formula  symmetry  case  functional  remark  result
In3Ga2Sb5  Cm  -  GGA-PBEsol  -  calculated gap between filled and empty levels 0.000 eV
α-TeO<sub>2</sub>  P4<sub>1</sub>2<sub>1</sub>2, no. 92  Cr incorporated on the Te sublattice (CrTe), 1 out of 8  HSE06  doubtful  calculated gap between filled and empty levels 2.746 eV
MgPb2Sn2S5  R3m  -  GGA-PBEsol  -  calculated gap between filled and empty levels 0.000 eV
cubic SnCuRhTi  F-43m, no. 216  Hf incorporated on the Ti sublattice (HfTi), 1 out of 8  r²SCAN+SOC  -  calculated gap between filled and empty levels 0.000 eV
monoclinic Al<sub>3</sub>Ga<sub>5</sub>As<sub>4</sub>Sb<sub>4</sub>  Cm, no. 8  Hg incorporated on the Ga sublattice (HgGa) (site 4 of 5), 20% Hg doping  HSE06  -  calculated gap between filled and empty levels 0.000 eV
trigonal Fe<sub>2</sub>NaK<sub>3</sub>O<sub>8</sub>  P-3m1, no. 164  Mn incorporated on the Fe sublattice (MnFe), 1 out of 4  HSE06  -  calculated gap between filled and empty levels 2.204 eV; net spin moment of the cell 7 μB; largest spin moment on one atom 1.476 μB
trigonal Ti<sub>3</sub>Hf<sub>3</sub>TeS<sub>5</sub>Se<sub>6</sub>  P31m, no. 157  small pair separation  HSE06+D3(BJ)  -  calculated gap between filled and empty levels 0.046 eV
trigonal PdLuAs  P31m, no. 157  neutral native Pd interstitial (Pd<sub>i</sub>), supercell size: 27 atoms  AM05  -  calculated gap between filled and empty levels 0.000 eV
B2 CoSc  -  -  HSE06  doubtful: the moment doesn't fit the electron count, so bands are partly filled on this k-mesh  calculated gap between filled and empty levels 0.000 eV; largest spin moment on one atom 1.450 μB
β-TaBiO<sub>4</sub>  -  C incorporated on the O sublattice (CO) (site 8 of 8), 1 out of 16  GGA-PBEsol  -  calculated gap between filled and empty levels 0.596 eV
tetragonal ScMgNO  P4/mmm, no. 123  neutral vacant O site (VO), supercell size: 32 atoms  r²SCANh  -  calculated gap between filled and empty levels 0.939 eV
triclinic Zr<sub>5</sub>S<sub>2</sub>Se<sub>8</sub>  P-1, no. 2  Sb incorporated on the S sublattice (SbS), 1 out of 4  rVV10  -  calculated gap between filled and empty levels 0.000 eV
monoclinic Al<sub>2</sub>In<sub>2</sub>PSb<sub>3</sub>  Pm, no. 6  neutral Al antisite on the P site (AlP), supercell size: 32 atoms  LDA  -  calculated gap between filled and empty levels 0.000 eV
monoclinic HgCu<sub>2</sub>SiSTe<sub>3</sub>  Cm, no. 8  Ga incorporated on the Hg sublattice (GaHg), 1 out of 4  BEEF-vdW  -  calculated gap between filled and empty levels 0.000 eV
triclinic Ga<sub>2</sub>AsSb  P1, no. 1  -  LDA  -  calculated gap between filled and empty levels 0.110 eV
orthorhombic Ga<sub>3</sub>BNP<sub>3</sub>  Amm2, no. 38  neutral vacant Ga site (VGa) (next to 1 N), supercell size: 32 atoms  r²SCAN+rVV10+SOC  -  calculated gap between filled and empty levels 0.000 eV
monoclinic Ga<sub>4</sub>InAsSb<sub>4</sub>  Cm, no. 8  neutral vacant Ga site (VGa) (next to 1 As and 3 Sb), supercell size: 30 atoms  r²SCAN  -  calculated gap between filled and empty levels 0.000 eV
orthorhombic SnAgScS<sub>4</sub>  Imma, no. 74  Bi incorporated on the Sn sublattice (BiSn), 1 out of 4  r²SCAN+D3(BJ)-ATM  -  calculated gap between filled and empty levels 0.000 eV
HfGeSe  P4/nmm  -  HSE06  -  calculated gap between filled and empty levels 0.000 eV
tetragonal Ni<sub>2</sub>MgO<sub>4</sub>  I4<sub>1</sub>/amd, no. 141  -  r²SCAN  -  calculated gap between filled and empty levels 0.000 eV
monoclinic AuCrSe<sub>4</sub>  P2/m, no. 10  neutral Au antisite on the Se site (AuSe) (next to 2 Cr and 1 Se), supercell size: 24 atoms  r²SCAN  doubtful: the moment doesn't fit the electron count, so bands are partly filled on this k-mesh  calculated gap between filled and empty levels 0.000 eV
orthorhombic SiGe  Pmm2, no. 25  Co incorporated on the Si sublattice (CoSi) (site 3 of 5), 1 out of 16  HSE06  -  calculated gap between filled and empty levels 0.000 eV
rhombohedral ZrBi<sub>2</sub>CaO<sub>6</sub>  R3, no. 146  Sn incorporated on the Bi sublattice (SnBi) (site 2 of 2), 1 out of 8  HISS  -  calculated gap between filled and empty levels 1.968 eV; net spin moment of the cell 1 μB; largest spin moment on one atom 0.197 μB
tetragonal NbEuNaKO<sub>5</sub>  P4/nmm, no. 129  -  HSE06  -  calculated gap between filled and empty levels 3.567 eV; largest spin moment on one atom 6.005 μB
In4GaP2As3  P1  neutral P vacancy (next to 1 Ga and 3 In), 30-atom cell  GGA-PBEsol  -  calculated gap between filled and empty levels 0.000 eV
VInO<sub>4</sub>-V  -  Be incorporated on the In sublattice (Be<sub>In</sub>), 1 out of 4  HSE06  -  calculated gap between filled and empty levels 1.976 eV; net spin moment of the cell 1 μB; largest spin moment on one atom 0.717 μB
trigonal GaIn<sub>3</sub>P<sub>2</sub>Sb<sub>2</sub>  P3m1, no. 156  Sn incorporated on the In sublattice (SnIn) (next to 3 P and 1 Sb), 16.7% Sn doping  r²SCAN  -  calculated gap between filled and empty levels 0.000 eV
Ga3Al3P5Sb  P3m1  neutral Ga vacancy (site 1 of 3), 36-atom cell  HSE06  -  calculated gap between filled and empty levels 0.000 eV
orthorhombic TlK  Cmce, no. 64  neutral vacant Tl site (VTl) (4-fold site), supercell size: 24 atoms  HSE06  -  calculated gap between filled and empty levels 0.000 eV
monoclinic Ni<sub>2</sub>La<sub>2</sub>O<sub>5</sub>  C2/c, no. 15  -  AM05  doubtful: the moment doesn't fit the electron count, so bands are partly filled on this k-mesh  calculated gap between filled and empty levels 0.000 eV
trigonal PbLaCsF<sub>6</sub>  P3, no. 143  neutral native La interstitial (La<sub>i</sub>), supercell size: 27 atoms  DSH  doubtful  calculated gap between filled and empty levels 0.000 eV; net spin moment of the cell 0.000 μB; largest spin moment on one atom 0.000 μB
CuZnF5  C2/c  neutral F vacancy (site 3 of 3), 28-atom cell  HSE06  not the ground state  calculated gap between filled and empty levels 0.798 eV; net spin moment of the cell 7 μB; largest spin moment on one atom 1.302 μB